Task: estimate the DFT (r2SCAN) result for Y2Zn2Ga3 (Cmcm).
Answer: number of electrons in occupied 4d states per Y atom 2.2, Y 4d-band center vs. EF (occupied states) -2.21 eV, number of electrons in occupied 3d states per Zn atom 9.9, Zn 3d-band center vs. EF (occupied states) -7.69 eV, number of electrons in occupied 4s states per Ga atom 1.2 and Ga 4s-band center vs. EF (occupied states) -6.87 eV

Task: estimate the r2SCAN+rVV10 result for C11H8F7N2O3PS (Pc).
Answer: number of electrons in occupied 2p states per O atom 4.8, DOS-weighted average of E − E_VBM over occupied O 2p states -2.31 eV, number of electrons in occupied 2p states per N atom 3.2, DOS-weighted average of E − E_VBM over occupied N 2p states -6.16 eV, number of electrons in occupied 3p states per S atom 1.4 and DOS-weighted average of E − E_VBM over occupied S 3p states -5.61 eV

Q: What does r2SCAN+rVV10 give for chalcopyrite CuGaTe2?
A: The number of electrons in occupied 3d states per Cu atom is 9.8, the DOS-weighted average of E − E_VBM over occupied Cu 3d states is -2.44 eV, the number of electrons in occupied 4s states per Ga atom is 1.2, the DOS-weighted average of E − E_VBM over occupied Ga 4s states is -7.54 eV, the number of electrons in occupied 4p states per Ga atom is 1.9 and the number of electrons in occupied 5s states per Te atom is 1.7.

Q: What does DFT (r2SCAN) give for Zr2RhZn (P4/mmm)?
A: The number of electrons in occupied 4d states per Zr atom is 3.2, the Zr 4d-band center vs. EF (occupied states) is -2.31 eV, the number of electrons in occupied 4d states per Rh atom is 8.3, the Rh 4d-band center vs. EF (occupied states) is -3.13 eV, the number of electrons in occupied 3d states per Zn atom is 9.9 and the Zn 3d-band center vs. EF (occupied states) is -7.40 eV.